Simulation summary

r²SCAN gives rhombohedral Sn12Be4Pd13Hf13 [R3, no. 146] a volumetric mass density of 10.38 g/cm³, a decomposition energy ΔEd (compound minus competing phases) of 82 meV atom⁻¹, a cohesive energy (E_coh) of 5.17 eV/atom and a DOS at the Fermi level of 0.18 per eV per atom.